First-principles data

Q: What does hybrid DFT (HSE06) give for a (1 0 0)-oriented surface of tetragonal Ga2ZnPt2 (P4/mbm) (t_film = 13.9 Å) (remark: doubtful: it includes the strain energy of another functional's geometry)?
A: The specific surface energy is 1.62 J m⁻².

Task: estimate the DFT (PBEsol) result for a (1 0 0)-oriented surface of orthorhombic RbFr4Br5 (Immm) (t_film = 10.2 Å).
Answer: specific surface energy 0.17 J m⁻²

Task: estimate the HSEsol+SOC result for a (1 1 0)-oriented surface of cubic MoV2Ti (F-43m) (t_film = 8.6 Å) (remark: doubtful: it includes the strain energy of another functional's geometry).
Answer: specific surface energy 2.49 J m⁻²

Q: What does EAM (force field) give for the (0001) surface of TaCo2Ni (R-3m) (18.5 Å film)?
A: The specific surface energy is 2.05 J m⁻².

Q: What does CHGNet 0.3.0 (machine-learned potential) give for the (001) surface of scheelite-type CaMoO4 (I41/a) (11.3 Å film)?
A: The specific surface energy is 0.27 J m⁻².

Task: estimate the optB88-vdW result for the (10-10) surface of La2AsTe (R-3m) (11.4 Å film) (remark: doubtful: it includes the strain energy of another functional's geometry).
Answer: specific surface energy 1.25 J m⁻²

Task: estimate the PET-OMat-S (machine-learned potential) result for a (11-20)-oriented surface of trigonal Sn2SrTe3 (P-3m1) (t_film = 9.0 Å).
Answer: specific surface energy 0.25 J m⁻²

Q: What does r2SCAN+rVV10 give for a (1 1 0)-oriented surface of orthorhombic Ni4CoFe (Pmm2) (t_film = 6.0 Å) (remark: doubtful: it includes the strain energy of another functional's geometry)?
A: The specific surface energy is 2.51 J m⁻².

Q: What does DFT (PBEsol) give for a (1 1 0)-oriented surface of monoclinic CaPSe3 (P21/c) (t_film = 9.0 Å)?
A: The specific surface energy is 0.50 J m⁻².

Task: estimate the DFT (PBEsol) result for a (1 0 1)-oriented surface of tetragonal FeTi2 (I4/mmm) (t_film = 8.4 Å).
Answer: specific surface energy 2.48 J m⁻²

Q: What does hybrid DFT (HSE06) give for a (1 1 0)-oriented surface of tetragonal Ni4ScMg3 (P4/mmm) (t_film = 6.5 Å) (remark: doubtful: it includes the strain energy of another functional's geometry)?
A: The specific surface energy is 1.33 J m⁻².

Task: estimate the SOGGA result for a (0 1 0)-oriented surface of monoclinic GaMg2Ge (P21/m) (t_film = 6.0 Å) (remark: doubtful: it includes the strain energy of another functional's geometry).
Answer: specific surface energy 0.91 J m⁻²

Task: estimate the DFT (r2SCAN) result for a (11-20)-oriented surface of hexagonal ZnFrAs (P-6m2) (t_film = 10.6 Å).
Answer: specific surface energy 0.29 J m⁻²

Task: estimate the hybrid DFT (HSE06) result for a (1 0 1)-oriented surface of tetragonal MoHf4Ge3 (I4/mcm) (t_film = 9.3 Å) (remark: doubtful: it includes the strain energy of another functional's geometry).
Answer: specific surface energy 1.94 J m⁻²

Q: What does DFT (PBEsol) give for the (10-10) surface of BaPdGe2 (R-3m) (12.4 Å film)?
A: The specific surface energy is 0.94 J m⁻².

Q: What does hybrid DFT (HSE06) give for a (10-10)-oriented surface of trigonal AlMn2O6 (P-31m) (t_film = 4.1 Å) (remark: doubtful: it includes the strain energy of another functional's geometry)?
A: The specific surface energy is 2.16 J m⁻².

Q: What does DFT (r2SCAN) give for a (0 1 0)-oriented surface of orthorhombic Zn5Sc6Si (Cmmm) (t_film = 7.0 Å)?
A: The specific surface energy is 1.45 J m⁻².

Task: estimate the DFT (r2SCAN) result for a (0 0 1)-oriented surface of orthorhombic AuMg2Ba (Cmcm) (t_film = 12.6 Å).
Answer: specific surface energy 0.69 J m⁻²

Task: estimate the DFT (r2SCAN) result for a (1 0 0)-oriented surface of tetragonal MoTa4 (I4/m) (t_film = 14.6 Å).
Answer: specific surface energy 3.03 J m⁻²

Task: estimate the BLYP result for a (11-20)-oriented surface of rhombohedral KNCO (R3m) (t_film = 10.4 Å).
Answer: specific surface energy 0.19 J m⁻²

Task: estimate the DFT (PBEsol) result for the (010) surface of V9Ir (C2/m) (8.4 Å film).
Answer: specific surface energy 2.89 J m⁻²

Q: What does vdW-DF3-opt1 give for the (101) surface of HfPd5In4 (P4/mmm) (9.7 Å film) (remark: doubtful: it includes the strain energy of another functional's geometry)?
A: The specific surface energy is 1.53 J m⁻².

Task: estimate the DFT (PBEsol) result for a (0 0 1)-oriented surface of monoclinic LaBrI2 (P21/m) (t_film = 7.5 Å).
Answer: specific surface energy 0.07 J m⁻²

Task: estimate the hybrid DFT (HSE06) result for a (1 1 0)-oriented surface of tetragonal Au4TiMg (P4/mmm) (t_film = 4.8 Å) (remark: doubtful: it includes the strain energy of another functional's geometry).
Answer: specific surface energy 1.07 J m⁻²

Task: estimate the SOGGA result for a (1 0 0)-oriented surface of tetragonal NiHfGe2 (P4/nmm) (t_film = 9.5 Å) (remark: doubtful: it includes the strain energy of another functional's geometry).
Answer: specific surface energy 1.98 J m⁻²

Task: estimate the DFT (PBEsol) result for a (1 0 1)-oriented surface of tetragonal PtV8 (I4/mmm) (t_film = 11.4 Å).
Answer: specific surface energy 2.95 J m⁻²

Task: estimate the r2SCAN+rVV10+SOC result for a (1 1 0)-oriented surface of monoclinic Co2La6N (C2/m) (t_film = 7.5 Å) (remark: doubtful: it includes the strain energy of another functional's geometry).
Answer: specific surface energy 0.73 J m⁻²

Q: What does DFT (PBEsol) give for a (11-20)-oriented surface of rhombohedral PdBa2Se (R-3m) (t_film = 9.1 Å)?
A: The specific surface energy is 0.59 J m⁻².

Q: What does PBEsol+SOC give for a (1 1 0)-oriented surface of tetragonal Pt2Co (I41/amd) (t_film = 4.0 Å)?
A: The specific surface energy is 2.40 J m⁻².

Task: estimate the r2SCAN+D3(BJ) result for a (1 0 0)-oriented surface of monoclinic ordered In0.4Al0.6N (C2) (t_film = 7.3 Å).
Answer: specific surface energy 3.04 J m⁻²

Q: What does hybrid DFT (HSE06) give for a (0 0 1)-oriented surface of tetragonal CdRb2F4 (I4/mmm) (t_film = 13.8 Å)?
A: The specific surface energy is 0.19 J m⁻².

Task: estimate the DFT (r2SCAN) result for a (1 1 0)-oriented surface of tetragonal ordered PbSnS1.5Se0.5 (P4mm) (t_film = 14.7 Å).
Answer: specific surface energy 0.18 J m⁻²